First-principles data

According to r²SCAN+rVV10, perovskite BaTiO3 with 1 Si for Ti in 8 formula units (stress-free, space group Cm) (remark: not checked against measurements; functionals give different forms of the perovskite cell) has a maximum oxygen offset with respect to its site in the ideal structure of 0.39 angstrom.

According to r²SCAN+rVV10, RP-phase Sr₄Ti₃O₁₀ with 4 Ba_Sr per 2 f.u. (lowest arrangement found, stress-free, space group Fmm2) (remark: not checked against measurements) has a maximum oxygen offset with respect to its site in the ideal structure of 0.11 angstrom.

At the r²SCAN+rVV10 level, Hf-substituted perovskite BaZrO₃ (6 Hf on Zr sites per 8 formula units) (one quasi-random cell, stress-free, space group P4/mmm) (remark: not checked against measurements) shows a maximum oxygen offset with respect to its site in the ideal structure of 0.01 angstrom.